Simulation summary

| crystal | symmetry | system | method | remark | result |
|---|---|---|---|---|---|
| ZnAl2Se2S2 | C2, no. 5 | - | DFT (r2SCAN) | - | mean phonon frequency (Zn) 143 cm-1; mean phonon frequency (Al) 324 cm-1; mean phonon frequency (Se) 155 cm-1; mean phonon frequency (S) 259 cm-1 |
| AsTeS2 | P1, no. 1 | - | r²SCAN+rVV10 | - | highest phonon frequency 378 cm-1; highest longitudinal phonon frequency at gamma 376 cm-1 |
| Ba3Al2F12 | Pnnm, no. 58 | - | DFT (r2SCAN) | - | electron Frohlich coupling 4.69; electron polaron binding 198 meV; electron polaron mass 1.7 m_e; mean longitudinal polar phonon 39 meV |
| B-Ta2O5 | C2/c | - | DFT (r2SCAN) | - | rms displacement at 298 K (Ta, a) 0.061 Å; rms displacement at 298 K (Ta, b) 0.060 Å; rms displacement at 298 K (Ta, c) 0.058 Å; rms displacement at 298 K (O, a) 0.076 Å; rms displacement at 298 K (O, b) 0.076 Å; rms displacement at 298 K (O, c) 0.077 Å |
| olivine NaYGeO4 | - | positive charge carriers (holes) | HSE06 + SOC | - | Seebeck coefficient at 900 K (doping 1e+18 per cm³) 800 μV/K; Seebeck coefficient at 900 K (doping 1e+19 per cm³) 601 μV/K; Seebeck coefficient at 900 K (doping 1e+20 per cm³) 403 μV/K; Seebeck coefficient at 900 K (doping 1e+21 per cm³) 206 μV/K |
| β-Na2ThF6 | - | positive charge carriers (holes) | r²SCAN + SOC | The holes are so heavy that they may hop rather than move in bands, which the calculation assumes | Seebeck coefficient at 900 K (doping 1e+18 per cm³) 859 μV/K; Seebeck coefficient at 900 K (doping 1e+19 per cm³) 661 μV/K; Seebeck coefficient at 900 K (doping 1e+20 per cm³) 463 μV/K; Seebeck coefficient at 900 K (doping 1e+21 per cm³) 264 μV/K |
| ScHf5N6 | C2/m | - | DFT (r2SCAN) | - | vibrational free energy (50 K) 61 meV/atom; vibrational free energy (100 K) 59 meV/atom; vibrational free energy (200 K) 49 meV/atom; vibrational free energy (298 K) 31 meV/atom; vibrational free energy (600 K) -62 meV/atom; vibrational free energy (1000 K) -240 meV/atom |
| FeAl2O4 | I41/amd, no. 141 | T = 600 K | r²SCAN+U | - | lattice thermal conductivity (a) 7.1 W/(m K); lattice thermal conductivity (b) 7.1 W/(m K); lattice thermal conductivity (c) 6.1 W/(m K) |
| Ba2SrSi6O12N2 | P-3, no. 147 | T = 300 K | DFT (r2SCAN) | - | lattice thermal conductivity within one 100 nm grain (a) 2.8 W/(m K); lattice thermal conductivity within one 100 nm grain (b) 2.8 W/(m K); lattice thermal conductivity within one 100 nm grain (c) 1.4 W/(m K) |
| Cu4TiTe4 | I-42m, no. 121 | T = 300 K | DFT (r2SCAN) | - | frequency below which heat is carried in 100 nm grains (50%) 41 cm-1; frequency below which heat is carried in 100 nm grains (90%) 75 cm-1 |
| ZnCoAl4O8 | F-43m, no. 216 | T = 600 K | r²SCAN+U | - | frequency below which heat is carried in 100 nm grains (50%) 128 cm-1; frequency below which heat is carried in 100 nm grains (90%) 410 cm-1 |
| chalcopyrite BeGeP2 | - | positive charge carriers (holes) | HSE06 + SOC | - | highest power factor over relaxation time (with a coefficient of at least 100 microvolt per K, 300 K) 14 ×10¹⁰ W/(m K² s) |
| C8H7CuO2S | Pc, no. 7 | mobile electrons | r²SCAN + SOC | The undoped crystal's own electrons and holes change the coefficient by 10 μV/K or more up to 10¹⁸ per cm³ at 900 K, and the second set's often at heavier doping and lower temperature too. Those values hang on the gap, and on giving electrons and holes the same relaxation time. r2SCAN usually makes a gap too narrow. HSE06 gives these bands a gap of 2.22 eV | Seebeck coefficient at 300 K (doping 1e+18 per cm³) -505 μV/K; Seebeck coefficient at 300 K (doping 1e+19 per cm³) -307 μV/K; Seebeck coefficient at 300 K (doping 1e+20 per cm³) -116 μV/K; Seebeck coefficient at 300 K (doping 1e+21 per cm³) -40 μV/K |
| BaLaBiNiO6 | P1, no. 1 | - | r²SCAN+U and HSE06 | - | largest longitudinal e 0.90 C/m²; largest longitudinal d 5.6 pC/N; largest shear d 7.9 pC/N; size of hydrostatic d 3.9 pC/N; largest longitudinal g 31.1 mV m/N; largest thickness coupling k2 2.3 % |
| thortveitite (Sc2Si2O7) | - | positive charge carriers (holes) | r²SCAN + SOC | - | Seebeck coefficient at 900 K (doping 1e+18 per cm³) 858 μV/K; Seebeck coefficient at 900 K (doping 1e+19 per cm³) 660 μV/K; Seebeck coefficient at 900 K (doping 1e+20 per cm³) 462 μV/K; Seebeck coefficient at 900 K (doping 1e+21 per cm³) 266 μV/K |
| Hg4CdS5 | P3m1, no. 156 | mobile electrons | r²SCAN + SOC | The undoped crystal's own electrons and holes change the coefficient by 10 μV/K or more up to 10¹⁸ per cm³ at 600 K and up to 10¹⁹ at 900 K, and the second set's often at heavier doping and lower temperature too. Those values hang on the gap, and on giving electrons and holes the same relaxation time. r2SCAN usually makes a gap too narrow. HSE06 gives these bands a gap of 0.64 eV | Seebeck coefficient at 900 K (doping 1e+18 per cm³) -92 μV/K; Seebeck coefficient at 900 K (doping 1e+19 per cm³) -94 μV/K |